Cu2PS4 (space group I-42m) | DFT-PBEsol | elastic constant C33: 75.47 GPa | elastic constant C44: 29.49 GPa | Poisson's ratio (Hill average): 0.343 | longitudinal speed of sound in a polycrystal: 4.339 km/s | transverse speed of sound in a polycrystal: 2.119 km/s | elastic Debye temperature: 267.6 K
ordered In1.5Ga1.5S4 (space group Imm2) | optPBE-vdW | density of states within about 0.4 eV of the Fermi level: 0.284 states/eV per atom
ScSbTe3 (space group Pnma), (010) surface, 6.3 Å film | DFT-PBEsol | ionization potential: 5.06 eV
niobium telluride NbTe5 (space group Cmcm), point defect Ta(Nb), 1/6 substitution | r2SCAN+D3(BJ) | lattice constant a: 3.808 Å | lattice constant b: 14.46 Å | lattice constant c: 13.89 Å | mean distance from the doped site to its 8 nearest neighbours: 2.874 Å | change in volume per atom: 0.292 %
Sr2Ti2AsSbOF2(100) slab (space group I4mm), film thickness 8.1 Å | DFT-HSE06 | computed smallest direct gap: 0.496 eV
Ta-Mo-Fe compound Ta3Mo2Fe (space group P4/mmm) | DFT-r2SCAN | density of states within about 0.2 eV of the Fermi level: 0.643 states/eV per atom | spin polarisation near the Fermi level: 22.53 % | largest spin moment on one atom: 1.793 μB
ordered Mo0.5W0.5TlO4 (space group Immm) | DFT-r2SCAN | mean distance from W to its 6 nearest neighbours: 1.946 Å
titanium iron platinum antimonide Ti2FePtSb2 (space group I-42d), (110) surface plane, film thickness 6.4 Å | DFT-HSE06 | computed smallest direct gap: 0.711 eV
W3SeO12 (space group R-3) | EV93 | mean electronic relative permittivity: 7.229 | long-wavelength refractive index (mean over directions): 2.689 | birefringence (extraordinary less ordinary index): 0.057
magnesium cadmium zinc oxide MgCd3Zn2O6 (space group Cm), point defect Ni(Zn) (site 1 of 2), 1/4 substitution | DFT-PBEsol (remark: doubtful: the moment doesn't fit the electron count, so bands are partly filled on this k-mesh) | net spin moment of the cell: 2.125 μB | largest spin moment on one atom: 1.536 μB
scandium nitride Sc6N5 (space group C2/m) | DFT-PBEsol | volume: 12.3 Å³/atom
lutetium molybdenum oxide Lu2MoO6 (space group I-42m) | DFT-HSE06 | computed band gap: 5.06 eV
ordered Mg0.4Cd0.4Hg0.2S (space group Cm) | DFT-r2SCAN | formation energy: -1.04 eV/atom
titanium iridium silicide Ti2IrSi2 (space group P4/mbm) | SevenNet-0 (machine-learned potential) | shear modulus (Hill average): 45.42 GPa | Young's modulus (Hill average): 124.3 GPa | elastic constant C11: 252.8 GPa | elastic constant C12: 171.1 GPa | elastic constant C13: 133.7 GPa | elastic constant C33: 146.6 GPa
Ba-Pd-Ga compound Ba3Pd2Ga2 (space group Immm), (100) surface plane, film thickness 8.7 Å | DFT-PBEsol | density of states within about 0.2 eV of the Fermi level: 0.733 states/eV per atom
SnAs, (110) film, about 12 Å thick, with Si for the outermost Sn | WC (remark: doubtful) | density of states within about 0.2 eV of the Fermi level: 0.368 states/eV per atom